Calculated properties

Calculations on the (101) surface of Ta2WSi2 (P4/mbm) (12.4 Å film) with r2SCAN+SOC (remark: doubtful: it includes the strain energy of another functional's geometry) yield an E_surf of 2.52 J/m2.

With HSE06, we obtain for a sheet of Mn2SSe2 (R-3m) (2 layers) a magnetic moment of 1.60 μ_B/atom.

With HSE06, we obtain for a neutral Te vacancy (site 3 of 4) in Mo3VTe8 (Pmm2) (24-atom cell, from the pure elements) (remark: doubtful: it includes the strain energy of another functional's geometry) an E_form of 2.05 eV.

With SevenNet-0 (machine-learned potential), we obtain for FeCu2Al4 (R-3m, #166) a bulk modulus B0 of 127 GPa.

With PET-OMat-S (machine-learned potential), we obtain for TiMo2Al (F-43m, #216) (remark: without LO-TO splitting) a highest optical phonon frequency at Γ of 329 1/cm.

With rev-vdW-DF2, we obtain for the (11-20) surface of InGaP2 (P3m1) (4.0 Å film) (remark: doubtful: it includes the strain energy of another functional's geometry) an E_surf of 0.61 J/m2.

Calculations on a Mo substitutional on Sc (11-fold site) in Sc6RuTe2 (P31m, #157) (1 out of 18) with HSE06 (remark: doubtful: the cells may differ in a second way, such as a distortion that only some of them made, so their differences needn't come from the stated change) yield a mean density of states in a window of roughly ±0.4 eV centred on EF of 0.535 states/eV per atom.

With PET-OMat-S (machine-learned potential), we obtain for the (0 0 1) surface plane of VCr2 (I4/mmm, #139) (t_film = 12.9 Å) an E_surf of 3.45 J/m2.

Calculations on the (1 1 0) surface plane of Rh4NiIn5 (P4/mmm, #123) (t_film = 8.8 Å) with HSE06 (remark: doubtful: it includes the strain energy of another functional's geometry) yield an E_surf of 1.26 J/m2.

Calculations on a Li substitutional on Ge (3-fold site) in a sheet of Ge2SeTe (5.56% Li substitution) with PBEsol yield a thickness between the outermost atoms of 3.064 Å, an average distance from the dopant site to its 3 nearest neighbors of 2.719 Å and a relative change in area per atom of -1.322 %.

Calculations on a neutral vacant Ga site (site 2 of 2) in In2Ga2Al3P7 (R3m, #160) (cell size N_atoms = 42) with r2SCAN+D3(BJ)-ATM (remark: doubtful: the moment doesn't fit the electron count, so bands are partly filled on this k-mesh) yield a net spin magnetic moment per cell of 2.112 Bohr magnetons and a maximum spin magnetic moment on a single atom of 0.376 Bohr magnetons.

Calculations on the (1 0 0) surface plane of LaIrGe2Si (I4mm, #107) (t_film = 6.6 Å) with HSE06 yield an E_vac − EF of 4.08 eV.